Simulation summary

Formula & System & Theory & Remark & Stable charge state for E$_F$ from E$_V$ to E$_C$ in Si$_{0.5}$Ge$_{0.5}$ [e] \\
\hline
Si dangling bond (backed by one Ge, one O and one Si) with B in place of the Si near the interface of HfO2/SiO2 on Si0.5Ge0.5(001) strained to Si & 0.6 Å into the Si$_{0.5}$Ge$_{0.5}$ from interface 1, its upper (001) face against SiO$_2$ & HSE & one site in one model; shallow levels aren't counted & 0.00 \\
a Ge dangling bond (backed by two Si and one Ge) with added F near the interface of SiO2 on relaxed Si0.5Ge0.5(001) & 0.6 Å into the Si0.5Ge0.5 from interface 2 & HSE & one site in one model; shallow levels aren't counted; a lower structure may be missing & 0.00 \\